Simulation summary

compound & symmetry & case & functional & result \\
\hline
Li4H4SeSO10 & P1 & +0.5% uniaxial strain along [100] & GGA-PBEsol & energy relative to the unstrained cell -0.013 meV/atom; uniaxial stress, positive in tension 0.221 GPa \\
BiTe & P-3m1 & +0.8% biaxial strain in the (0001) plane & PBE+D3(BJ) & energy relative to the unstrained cell 0.840 meV/atom; mean in-plane stress, positive in tension 0.494 GPa \\
ordered AgCl$_{0.8}$Br$_{0.2}$ & C2/m & (001)-plane biaxial strain: +3%, cell clamped out of plane & MACE-MPA-0 (machine-learned potential) & energy relative to the unstrained cell 9.836 meV/atom; mean in-plane stress, positive in tension 2.067 GPa \\
Al$_3$P$_2$As & C222 & ε$_{biax}$ = +0.8% in the (001) plane & PET-OMat-S (machine-learned potential) & energy relative to the unstrained cell 1.020 meV/atom; mean in-plane stress, positive in tension 0.936 GPa \\